Computed values

Task: estimate the HSE result for rhombohedral CoCu (R-3m).
Answer: magnetic moment 0.9 μB/atom

Q: What does HSE give for a (101) film of Fe4CoSi (~11 Å thick, indexed on the ordered crystal's axes)?
A: The magnetic moment is 2.1 μB/atom.

Task: estimate the GAM result for tetragonal TiTa2Mn3 (P4/mmm).
Answer: magnetic moment 0.1 μB/atom

Task: estimate the HSE result for tetragonal CoPd3Ni4 (I4/mmm) (remark: doubtful: the run may have ended in a false, metastable or unconverged electronic or spin state).
Answer: magnetic moment 0.8 μB/atom

Q: What does GGA-PBEsol give for a (110) slab of cubic ErPd2Sn (Fm-3m) (9.4 Å thick)?
A: The magnetic moment is 0.6 μB/atom.

Task: estimate the r²SCAN result for a (100) slab of monoclinic ordered Mn2Ga0.5Al2.5 (C2/m) (11.8 Å thick).
Answer: magnetic moment 1.3 μB/atom

Q: What does r²SCAN give for a (110) slab of tetragonal CoPd2Al3 (P4/mmm) (6.2 Å thick)?
A: The magnetic moment is 0.1 μB/atom.

Task: estimate the GGA-PBEsol result for Fe13Sn3 (Pm-3m).
Answer: magnetic moment 1.8 μB/atom

Q: What does HSE give for the (0001) surface of CoNi2Cu2 (P-3m1) (10.2 Å film) (remark: doubtful: the cells may be in different spin or electronic states, so their differences needn't come from the stated change)?
A: The magnetic moment is 0.6 μB/atom.

Q: What does GGA-PBEsol give for cubic MgV4S8 (F-43m)?
A: The magnetic moment is 0.5 μB/atom.

Q: What does GGA-PBEsol give for a (010) slab of monoclinic Ca3Co4Ga2 (C2/m) (8.2 Å thick)?
A: The magnetic moment is 0.3 μB/atom.

Q: What does MS1 give for UNCl (P4/nmm)?
A: The magnetic moment is 0.7 μB/atom.